formula & symmetry & case & theory & remark & lowest optical phonon at the zone centre (negative if imaginary) [cm⁻¹] \\
\hline
intermetallic Ir2Ga2Sn & P-3m1, no. 164 & - & r2SCAN meta-GGA & - & 87.24 \\
VMnIrAu & Pmmm & - & r2SCAN+rVV10 & doubtful & 97.00 \\
PtNi2In4 & R-3m & - & SevenNet-l3i5 (machine-learned potential) & - & 61.83 \\
intermetallic Fe3MnPtNi7 & Pmmm, no. 47 & - & DFT (PBEsol) & - & 89.98 \\
C8H4Cl2N2 & C2/c, no. 15 & pressure: 2 GPa & rVV10 & - & 49.89 \\
Ga2Cu2PtCoZr2 & P-4m2, no. 115 & - & MACE-MPA-0 (machine-learned potential) & doubtful: it relaxed to a cell whose proportions differ from the given one's by over 8% & 65.36 \\
PbCdSe2 (lead cadmium selenide) & Pmmn, no. 59 & - & rev-vdW-DF2 & - & 11.44 \\
cobalt(II) niobate & P4_2/mnm, no. 136 & - & CHGNet 0.3.0 (machine-learned potential) & - & -92.01 \\